Simulation summary

Compound & Space group & Case & Functional & Remark & Result \\
\hline
CrNb3S6 & P6322 & spins ferromagnetic & PBEsol & doubtful & electronic density of states near the Fermi level (within about 0.4 eV) 0.265 states/eV per atom; max. atomic spin moment ms 2.520 μ_B \\
Mo₃VS₅Se₃ & P3m1, #156 & - & optB86b-vdW & - & electronic density of states near the Fermi level (within about 0.4 eV) 0.169 states/eV per atom; electron spin polarization in an energy window around EF -16.33 %; max. atomic spin moment ms 0.680 μ_B \\
ScBP₂ & P3m1, #156 & constrained to the AlBP₂ lattice & PBE+D3(BJ) & - & electronic density of states near the Fermi level (within about 0.4 eV) 0.420 states/eV per atom \\
La₃Sn₄ & Cmcm, #63 & - & AM05 & - & electronic density of states near the Fermi level (within about 0.4 eV) 0.526 states/eV per atom \\
rhombohedral antimony & R-3m, #166 & - & MS2 & doubtful & electronic density of states near the Fermi level (within about 0.4 eV) 0.171 states/eV per atom \\
Ta₄WTiC₆ & C2/m, #12 & under biaxial strain of -1.2% in the (100) plane & LDA & - & electronic density of states near the Fermi level (within about 0.4 eV) 0.329 states/eV per atom \\
Ag₅Pb₂O₆ & P-31m, #162 & under biaxial strain of -1.5% in the (11-20) plane & WC & - & electronic density of states near the Fermi level (within about 0.4 eV) 0.118 states/eV per atom \\
NbWAl₁₀ & P312, #149 & - & LDA & doubtful & electronic density of states near the Fermi level (within about 0.4 eV) 0.305 states/eV per atom \\